1. Bi2Te2Se [P2_1/m, no. 11]: DFT (PBEsol) ΔHf -0.20 eV atom⁻¹ [expt.: Bi2Te2Se (R-3m): formation enthalpy = -112 kJ/mol, or -0.232 eV/atom]
2. Co7RhZn4B4 [P1, no. 1]: r2SCAN meta-GGA ΔHf -0.10 eV atom⁻¹
3. B2PAs [I-42d, no. 122]: r2SCAN meta-GGA ΔHf -0.29 eV atom⁻¹
4. Pt5PdTe4S8 [P1, no. 1]: r²SCAN+D3(BJ) ΔHf -0.41 eV atom⁻¹